First-principles data

Crystal, Symmetry, Theory, Result
TlPb2CeBr8, P2/m, HSE, sizes of the largest moments within atomic spheres (Ce) 0.99 μB
SrNiF4, Cmcm, HSE, sizes of the largest moments within atomic spheres (Ni) 1.73 μB
Ba2YMn3O8, #123, HSE, sizes of the largest moments within atomic spheres (Mn) 3.62 μB
Na2Ba3Cr4F20, #14, HSE, sizes of the largest moments within atomic spheres (Cr) 2.41 μB